* BiCuInSe4 [No. 119]: r2SCAN+rVV10 formation energy from the elements -0.25 eV atom⁻¹
* Ta2CuB2 [No. 166]: r2SCAN meta-GGA ρ 12.41 g/cm³, E_hull (compound itself excluded from the hull) 315 meV/atom, cohesive energy per atom 6.83 eV atom⁻¹, N(EF) 0.44 per eV per atom
* Mg4NiMn3O8 [No. 21]: HSE06 hybrid DFT maximum on-site magnetic moment 4.24 Bohr magnetons, magnetization 0.00 T, energy of the lowest non-ferromagnetic order relative to the ferromagnetic state -34 meV per magnetic atom
* V12Cu3Ga4AlN4 [R3]: DFT (PBEsol) atomic volume 11.3 Å³/atom
* Y4Co3Ni [No. 9]: r2SCAN meta-GGA atomic volume 20.7 Å³/atom
* MnFe2B2 [No. 65], (010) facet: r2SCAN meta-GGA E_surf 2.28 J/m2
* Cr3Be3C [Fd-3m]: DFT (PBEsol) total magnetic moment per atom 0.00 Bohr magnetons per atom
* Bi2CuInO6 [No. 2]: r2SCAN+rVV10 ρ 8.77 g/cm³, cohesive energy per atom 4.16 eV atom⁻¹
* Hf3O7 [No. 12]: r2SCAN+rVV10 computed smallest valence-to-conduction band separation at the same k-point 2.73 eV
* MoNi4P [No. 11]: r2SCAN meta-GGA (remark: the magnetic order is undecided) total magnetic moment per atom 0.25 Bohr magnetons per atom
* copper metaborate [No. 141]: r2SCAN+U total magnetic moment per atom 0.00 Bohr magnetons per atom
* Na2HgSn [No. 63]: r2SCAN+rVV10 formation energy from the elements -0.25 eV atom⁻¹
* C3HBN [P-3m1]: HSE06 hybrid DFT computed bandgap energy 0.00 eV
* indium antimonide [No. 164]: r2SCAN+rVV10 shear modulus μ 11 GPa, Young's modulus of elasticity 29 GPa; vs measured: InSb (zincblende, F-43m): shear modulus 24.2 GPa (isotropic polycrystal average), Young's modulus 61.9 GPa (isotropic polycrystal average)
* ZrNbMn3Ga [No. 164]: r2SCAN meta-GGA total magnetic moment per atom 0.00 Bohr magnetons per atom
* Zr2PtSb4 [No. 11]: r2SCAN+rVV10 formation energy from the elements -0.66 eV atom⁻¹